Computed values

Q: What does LAK give for Bi2Pb2Te5 [P-3m1] (r2SCAN structure) (remark: without dispersion, so weakly bound layers or chains may lie too far apart; its Fermi surface is small, so slight doping could change this greatly; it has a gap, or nearly one, in some functional, so may be no metal)?
A: The ballistic conductance per area (across the (0001) plane) is 0.0112 ×10¹⁵ S/m², the ballistic conductance per area (across the (10-10) plane) is 0.0214 ×10¹⁵ S/m², the ballistic conductance per area (across the (11-20) plane) is 0.0216 ×10¹⁵ S/m² and the ballistic conductance per area (across the (10-11) plane) is 0.0210 ×10¹⁵ S/m².

Task: estimate the a collision-limit estimate on PBE0-D3(BJ) result for the gas-phase reaction AlCl2(NCO) → AlCl2 + NCO (remark: not checked against measurements).
Answer: log10 of an upper bound on the high-pressure rate constant in s⁻¹ (200 °C) -35.3, log10 of an upper bound on the high-pressure rate constant in s⁻¹ (300 °C) -25.9 and log10 of an upper bound on the high-pressure rate constant in s⁻¹ (400 °C) -19.3

Task: estimate the HSE06+rVV10 on r2SCAN+rVV10 geometries result for Mo single atom on defective free-standing 1H-WS2 monolayer with one missing W atom (remark: the same calculation in r2SCAN+rVV10 missed its lab check).
Answer: binding energy (at its deepest site, against the free atom, positive if bound) 13.76 eV and energy relative to an adatom on the pristine sheet (at its deepest site) -12.97 eV

Q: What does r2SCAN give for F added to a threefold-coordinated Si atom (bonded to three C) near the interface of SiO2 with the polar surfaces of 4H-SiC (0.8 Å into the 4H-SiC from interface 1, the Si face, (0001), of 4H-SiC against SiO2) (remark: one site in one model; shallow levels aren't counted; a lower structure may be missing)?
A: The stable charge across the gap of 4H-SiC is 0.00 e.